Calculated properties

We ran r2SCAN+rVV10 on the reaction Mo(NMe2)4 → MoC8H24N4* (in which the surface's N-Si bond parts; Mo(NMe2)4 = tetrakis(dimethylamido)molybdenum) on a-Si3N4 surface bearing 4.3 NH2 groups and 4.3 NH groups per nm² (supercell area of 1.16 nm²) (remark: a structure isn't fully relaxed; its edge-sharing tetrahedra may be unusually reactive; one patch of a glass that a learned potential made; other bonds change too; the slab has a lower form) and found that its product-state length of the newly formed N–Si bond is 1.81 Å.
We ran r2SCAN+rVV10 on the reaction NH3(g) → NH2* + H* (dissociative adsorption; NH2 goes to the Si atom and H to the C atom) at an atom of a step's edge and the lower terrace's nearest (bare C and bare Si) on stepped 4H-SiC(0001) surface with bilayer steps, H-terminated except at the reaction site (surface supercell of 2.62 nm²) and found that its bond distance of the new N-Si bond in the product state is 1.73 Å and its bond distance of the new H-C bond in the product state is 1.10 Å.
When the reaction F* + HfCp(NMe2)3 → NMe2* + Hf(C5H5)F(NMe2)2 (HfCp(NMe2)3 = (cyclopentadienyl)tris(dimethylamido)hafnium) on amorphous SiO2 with a surface F density of 4.1 nm⁻² (supercell area of 1.45 nm²) is calculated with r2SCAN+rVV10 (remark: one patch of a glass that a learned potential made; the slab has a lower form), the product-state length of the newly formed N–Si bond is 1.68 Å.